First-principles data

Crystal & Case & Method & Remark & ΔE_sw (switching barrier) [meV per formula unit] \\
\hline
wurtzite ZnO with Sr on 16.7% of the cation sites & stress-free, one quasi-random Zn40Sr8O48 cell, lowest unconstrained path found for polarization reversal in 48 formula units & HSE06 on r2SCAN+rVV10 geometries & not checked against measurements & 30.6 \\